Simulation summary

Al3Sc [Pm-3m, no. 221], Cr diffusion via vacancies, on Al's site, paired with a vacancy of Al, rich limits set by the pure elements or spontaneous vacancies, ignoring other compounds by r²SCAN (remark: this method missed its lab check; diffusion in real samples may be far faster) -> activation energy of diffusion with equilibrium vacancies (Al-rich) 2.74 eV, activation energy of diffusion with equilibrium vacancies (Sc-rich) 2.09 eV
CuAl2 [I4/mcm, no. 140], Pd diffusion via vacancies, on Al's site, paired with a vacancy of Al, rich limits set by the pure elements or spontaneous vacancies, ignoring other compounds by optB86b-vdW on r²SCAN geometries (remark: the same calculation in r2SCAN missed its lab check; diffusion in real samples may be far faster) -> activation energy of diffusion with equilibrium vacancies (Cu-rich) 1.75 eV, activation energy of diffusion with equilibrium vacancies (Al-rich) 1.99 eV
Ti5Si3 [P63/mcm, no. 193], Zn diffusion via vacancies, on Ti's site, paired with a vacancy of Ti, rich limits set by the pure elements or spontaneous vacancies, ignoring other compounds by RPBE on r²SCAN geometries (remark: the same calculation in r2SCAN missed its lab check; diffusion in real samples may be far faster) -> activation energy of diffusion with equilibrium vacancies (Ti-rich) 4.76 eV, activation energy of diffusion with equilibrium vacancies (Si-rich) 3.56 eV
TiN [Fm-3m], Ru migration by the vacancy mechanism, on Ti's site, paired with a vacancy of Ti, rich limits set by the pure elements or spontaneous vacancies, ignoring other compounds by r²SCAN (remark: this method missed its lab check; diffusion in real samples may be far faster) -> activation energy of diffusion with equilibrium vacancies (Ti-rich) 5.55 eV, activation energy of diffusion with equilibrium vacancies (N-rich) 3.34 eV